Simulation summary

Calculations on ordered PbSnSe₁.₅Te₀.₅ (Amm2, No. 38) with DFT (r2SCAN) yield a mean electron mass of 0.23 electron masses.

Calculations on BSeS (P-1) with r2SCAN+D3(BJ) (remark: doubtful) yield a mean electron mass of 2.44 electron masses.

Calculations on BiSb₃Se₆ (P2₁/m, No. 11) with DFT (r2SCAN) yield a mean electron mass of 0.20 electron masses.

Calculations on Si₄As₃NO₂ (P1, No. 1) with DFT (r2SCAN) yield a mean electron mass of 0.51 electron masses.

Calculations on ordered Sc₀.₄In₀.₆N (R3m, No. 160) with DFT (PBEsol) yield a mean electron mass of 0.16 electron masses.

With r2SCAN+D3(BJ), we obtain for ordered W₀.₅Mo₀.₅S₁.₅Se₀.₅ (P2/m, No. 10) (remark: doubtful) a mean electron mass of 0.61 electron masses.

With HISS, we obtain for Li2TlCl3 (P-4m2) a mean electron mass of 0.76 electron masses.

With hybrid DFT (HSE06), we obtain for an atomically thin sheet of NiPt₃O₈ (R-3m, No. 166) (1L) a mean electron mass of 3.09 electron masses.

With PBEsol+D3, we obtain for CdK₃H₅ (I4/mcm, No. 140) a mean electron mass of 0.53 electron masses.

Calculations on ZnCaSiGeN₄ (I-4, No. 82) with WC yield a mean electron mass of 0.27 electron masses.

With r2SCAN+D3(BJ), we obtain for K₂HOCl (P2₁/m, No. 11) a mean electron mass of 0.46 electron masses.

Calculations on VCa₆S₇O (I4mm, No. 107) with DFT (PBEsol) (remark: doubtful) yield a mean electron mass of 6.76 electron masses.

Calculations on Nb4Ir4Ga2BiSb (I-4) with hybrid DFT (HSE06) (remark: doubtful) yield a mean electron mass of 0.28 electron masses.

Calculations on a sheet of Al3B5N5P3 (Cm) (1 layer) with r2SCAN+D3(BJ)-ATM yield a mean electron mass of 0.62 electron masses.

Calculations on HgMg3Te4 (Pmm2) with hybrid DFT (HSE06) yield a mean electron mass of 0.17 electron masses.

Calculations on ZnSnCdO₃ (P2₁/m, No. 11) with DFT (r2SCAN) yield a mean electron mass of 0.42 electron masses.